SiH2I2 adsorbed on bare β-Si3N4(0001), coverage 0.67 per nm², reacted: split into SiH2I (on N and Si) and I (on Si), 1 I-Si bond opened by HSE06-D3//r2SCAN+rVV10 (remark: not checked against measurements; the surface is metastable, as it has a lower form; other products may be lower) -> ΔE_ads, reactive, from the gas phase (exothermic < 0) -4.31 eV
clean hexagonal La2O3(0001) after uptake of 5.8 HBr/nm², 1.20 nm² surface cell by r2SCAN+rVV10 (remark: a rebuilt layer, which a real surface needn't reach) -> ΔE_vac vs. the unmodified surface (referenced to the potential deep in the slab) 1.60 eV
elementary step (CH3)3CNH2* → (CH3)3CNH* + H* on Br-covered Mo(110) with 5.3 preadsorbed Br atoms per nm², surface cell area 1.12 nm² by harmonic transition-state theory on rev-vdW-DF2 (remark: this method missed its lab check on clean surfaces' barriers; the layer rearranges into a higher form than its reference, and a lower one may exist; may be too fast, as any rise to the separated fragments isn't counted) -> log₁₀ of the forward rate constant kf (s⁻¹) at 200 °C 4.2, log₁₀ of the forward rate constant kf (s⁻¹) at 300 °C 5.8, log₁₀ of the forward rate constant kf (s⁻¹) at 400 °C 7.0
monoclinic O2Zr, Co replacing Zr, charge -1, spin 2, about C1 symmetry, nucleus: Zr with 7 O at 2.05 to 2.29 Å, 3.82 Å from the atom with the most spin by PBEsol on HSE06 geometries (remark: not checked against measurements) -> e²qQ/h (⁹¹Zr) -25.5 MHz
chlorine-doped rutile GeO2 (P42/mnm), 1.04% O-site substitution, 7.5×10²⁰ cm⁻³, neutral dopants arranged periodically, fixed undoped r2SCAN cell, without spin-orbit interaction by r2SCAN meta-GGA (remark: not checked against measurements) -> energy shift of the top of the valence band on doping, with the cores of the host atoms lined up -0.015 eV, spectral weight retained by the valence band edge 98 %, Cl character of the VBM 0.7 %, CBM shift upon doping, with host-core alignment -0.022 eV, CBM spectral weight 99 %, Cl contribution to the conduction band minimum 0.7 %
otherwise hydrogen-covered germanium (110) surface, reaction PCl3(g) → PCl2* + Cl* (dissociative adsorption) at two bonded surface atoms (bare Ge and bare Ge), 1.36 nm² surface cell by r2SCAN+rVV10 -> length of the newly formed P-Ge bond in the product 2.41 Å, length of the newly formed Cl-Ge bond in the product 2.20 Å
amorphous In2O3, O atom (bonded to 3 In; 3.24 Å from the defect) at an O vacancy (charge +2; the missing O was bonded to 4 In; nearest metals In at 2.5 Å, In at 2.5 Å, In at 2.5 Å, In at 2.7 Å and In at 3.5 Å) by LAK on r2SCAN geometries (remark: such values missed their lab check; a learned potential made the glass) -> C_Q(¹⁷O) 4.75 MHz
Al3Ru2 (I4/mmm), free-standing (001) slab, 1.43 nm thick,, atomic layers: 10, termination: Al on Ru (both faces), unrelaxed first interlayer spacing: 1.26 Å, temperature: 300 K, current direction: [110] by PBEsol + non-self-consistent spin-orbit coupling on rescaled r2SCAN geometries (remark: not checked against measurements) -> ballistic electrical conductance per unit width with a rigid -0.2 eV shift of the Fermi level 10.4 G₀/nm, ballistic electrical conductance per unit width with a rigid -0.1 eV shift of the Fermi level 9.49 G₀/nm, ballistic electrical conductance per unit width with a rigid +0.1 eV shift of the Fermi level 8.35 G₀/nm, ballistic electrical conductance per unit width with a rigid +0.2 eV shift of the Fermi level 7.78 G₀/nm